First-principles data

MACE-MPA-0 (machine-learned potential) gives Ce$_{2}$O$_{2}$Te (P$\bar{3}$m1, #164) a frequency of the lowest Γ-point optical mode (negative values denote imaginary frequencies) of 96.91 cm-1.
PBEsol gives TlScF$_{6}$ (R$\bar{3}$, #148) (at a pressure of 20 GPa) a frequency of the lowest Γ-point optical mode (negative values denote imaginary frequencies) of -43.49 cm-1.
HSE06 predicts that trigonal CMn2 (P-3m1) (constrained to the CV2 lattice) has a frequency of the lowest Γ-point optical mode (negative values denote imaginary frequencies) of 227.5 cm-1.
r2SCAN predicts that PtPbF$_{6}$ (R$\bar{3}$, #148) has a frequency of the lowest Γ-point optical mode (negative values denote imaginary frequencies) of 80.20 cm-1.
PBEsol predicts that NaSrInF$_{6}$ (P312, #149) (fixed NaSrGaF$_{6}$ cell) has a frequency of the lowest Γ-point optical mode (negative values denote imaginary frequencies) of 20.16 cm-1.
PBEsol predicts that LaCr$_{2}$Si$_{2}$C (P4/mmm, #123) (uniaxial [001] strain of +1%) has a frequency of the lowest Γ-point optical mode (negative values denote imaginary frequencies) of 164.1 cm-1.
SevenNet-l3i5 (machine-learned potential) predicts that Sr2PtH4 (I4/mmm) has a frequency of the lowest Γ-point optical mode (negative values denote imaginary frequencies) of 64.55 cm-1.
r2SCAN predicts that Ta$_{4}$CuNiAl$_{4}$ (Amm2, #38) has a frequency of the lowest Γ-point optical mode (negative values denote imaginary frequencies) of 88.04 cm-1.
MACE-MPA-0 (machine-learned potential) gives Ta2MoC2Si (I4mm) a frequency of the lowest Γ-point optical mode (negative values denote imaginary frequencies) of 80.67 cm-1.
PET-OMat-S (machine-learned potential) predicts that SrZnSeO$_{5}$ (C2/c, #15) (fixed SrZnTeO$_{5}$ cell) has a frequency of the lowest Γ-point optical mode (negative values denote imaginary frequencies) of -194.8 cm-1.
HSE06 gives Ti$_{3}$RePt$_{2}$ (P4/mmm, #123) a frequency of the lowest Γ-point optical mode (negative values denote imaginary frequencies) of 75.76 cm-1.
PBEsol predicts that Hf3TiRh2 (P4/mmm) has a frequency of the lowest Γ-point optical mode (negative values denote imaginary frequencies) of 66.54 cm-1.
PET-OMat-S (machine-learned potential) gives CaIrSn (P4/nmm) a frequency of the lowest Γ-point optical mode (negative values denote imaginary frequencies) of 80.75 cm-1.
PET-MAD-S 1.6 (machine-learned potential) gives CuInAl$_{3}$GaO$_{8}$ (R3m, #160) (under biaxial strain of -1% in the (0001) plane) a frequency of the lowest Γ-point optical mode (negative values denote imaginary frequencies) of 71.54 cm-1.
PBEsol gives ZrRh$_{2}$Ni (P4/mmm, #123) a frequency of the lowest Γ-point optical mode (negative values denote imaginary frequencies) of 156.5 cm-1.
r2SCAN predicts that BaRh$_{3}$B$_{2}$ (P6/mmm, #191) (under biaxial strain of -2% in the (0001) plane) has a frequency of the lowest Γ-point optical mode (negative values denote imaginary frequencies) of 89.94 cm-1.
PBEsol predicts that EuAgSeF (P4/nmm, #129) (ε = +3% along [110], all other strain components zero) has a frequency of the lowest Γ-point optical mode (negative values denote imaginary frequencies) of 44.23 cm-1.
PBEsol predicts that SrIrO$_{3}$ (Imma, #74) has a frequency of the lowest Γ-point optical mode (negative values denote imaginary frequencies) of 98.63 cm-1.
r2SCAN gives In$_{2}$O$_{3}$ (Pbcn, #60) (under biaxial strain of +3% in the (010) plane) a frequency of the lowest Γ-point optical mode (negative values denote imaginary frequencies) of 91.66 cm-1.
PBEsol gives CaMgPd$_{2}$Ga$_{2}$ (P$\bar{3}$m1, #164) a frequency of the lowest Γ-point optical mode (negative values denote imaginary frequencies) of 75.20 cm-1, a phonon-limited in-plane resistivity ρ$_{ab}$ at room temperature of 11.85 μΩ·cm, a c-axis ρ$_{e}$-ph at room temperature of 46.50 μΩ·cm, an e-ph coupling constant of 0.578 and a mean free path of electrons at room temperature of 8.798 nm.
PET-MAD-S 1.6 (machine-learned potential) predicts that LaScIr (P4/nmm, #129) (remark: doubtful: it relaxed to a cell whose proportions differ from the given one's by over 8%) has a frequency of the lowest Γ-point optical mode (negative values denote imaginary frequencies) of 27.89 cm-1.
PET-OMat-S (machine-learned potential) predicts that InHf$_{4}$N$_{4}$ (I4/m, #87) has a frequency of the lowest Γ-point optical mode (negative values denote imaginary frequencies) of 49.70 cm-1.
rVV10 predicts that Zr2SSeTe2 (P3m1) has a frequency of the lowest Γ-point optical mode (negative values denote imaginary frequencies) of 23.88 cm-1.
PBEsol gives Ca$_{2}$CoNiIn$_{4}$ (Amm2, #38) a frequency of the lowest Γ-point optical mode (negative values denote imaginary frequencies) of 78.08 cm-1.
r2SCAN predicts that BaMg$_{2}$P$_{2}$O$_{8}$ (R$\bar{3}$, #148) has a frequency of the lowest Γ-point optical mode (negative values denote imaginary frequencies) of 90.55 cm-1, a mean high-frequency relative permittivity of 2.740, a direction-averaged n(0) of 1.655 and a birefringence Δn (n$_{e}$ − n$_{o}$) of -0.002.
HSE06 predicts that NiNb (P2$_{1}$/m, #11) has a frequency of the lowest Γ-point optical mode (negative values denote imaginary frequencies) of 83.84 cm-1.
HSEsol predicts that BaN$_{2}$ (C2/c, #15) has a frequency of the lowest Γ-point optical mode (negative values denote imaginary frequencies) of 87.88 cm-1.
PBEsol gives CrCo5 (P4/mmm) a frequency of the lowest Γ-point optical mode (negative values denote imaginary frequencies) of 120.0 cm-1.
PBEsol predicts that half-Heusler HfPtGe (uniaxial [001] strain of +1.2%) has a frequency of the lowest Γ-point optical mode (negative values denote imaginary frequencies) of 168.8 cm-1, an isotropic average of the lattice thermal conductivity tensor at room temperature of 17.95 W/mK, a κ$_{lat}$ ⊥ c at room temperature of 17.95 W/mK, a c-axis phonon thermal conductivity κ$_{ph}$ at room temperature of 17.95 W/mK and an average κ$_{L}$ at room temperature (isotopically pure) of 18.48 W/mK.
r2SCAN+D3(BJ) gives InGa$_{2}$TeSe$_{2}$ (P3m1, #156) (under biaxial strain of +2.4% in the (0001) plane) a frequency of the lowest Γ-point optical mode (negative values denote imaginary frequencies) of 15.64 cm-1.
PBEsol predicts that SiC (C2/m, #12) (ε = -3.6% along [100], all other strain components zero) has a frequency of the lowest Γ-point optical mode (negative values denote imaginary frequencies) of 209.0 cm-1.
PET-OMat-S (machine-learned potential) predicts that Ti$_{4}$AuSiN$_{2}$ (P$\bar{6}$m2, #187) has a frequency of the lowest Γ-point optical mode (negative values denote imaginary frequencies) of 79.11 cm-1.